Calculated properties

DFT-r2SCAN run on Li2SbSe3 in C2/m finished: Fermi-level density of states = 0.28 per eV per atom
DFT-r2SCAN run on Cu2LaSi in R-3m finished: Fermi-level density of states = 0.63 per eV per atom
DFT-r2SCAN run on Fe8Nb3Rh in P3m1 finished: Fermi-level density of states = 1.04 per eV per atom
r2SCAN+rVV10 run on BiSb2Sn in R-3m finished: Fermi-level density of states = 0.50 per eV per atom
r2SCAN+rVV10 run on AgBiBr6Tl in P-31c finished: Fermi-level density of states = 0.61 per eV per atom
DFT-r2SCAN run on K2BaPb4 in C2/c finished: Fermi-level density of states = 0.080 per eV per atom
DFT-r2SCAN run on CuZnSe2 in R3m finished: Fermi-level density of states = 0.46 per eV per atom
DFT-r2SCAN run on Al2AuNi in P4/mmm finished: Fermi-level density of states = 0.23 per eV per atom
DFT-r2SCAN run on Ir4LaZn8 in I4/mmm finished: Fermi-level density of states = 0.34 per eV per atom
r2SCAN+rVV10 run on Ba6BrI3S2 in C2/m finished: Fermi-level density of states = 0.48 per eV per atom
DFT-r2SCAN run on NiP2Ru3 in Pmc2_1 finished: Fermi-level density of states = 0.77 per eV per atom
DFT-r2SCAN run on La3Ni4Sb4 in Immm finished: Fermi-level density of states = 0.43 per eV per atom
DFT-r2SCAN run on VPd3Pt in Cmcm finished: Fermi-level density of states = 0.86 per eV per atom
DFT-r2SCAN run on EuPd2Cu3 in P6/mmm finished: Fermi-level density of states = 0.79 per eV per atom
DFT-r2SCAN run on Ni2Ir in C2/m finished: Fermi-level density of states = 1.10 per eV per atom
DFT-r2SCAN run on LaZnIn4 in P21/m finished: Fermi-level density of states = 0.41 per eV per atom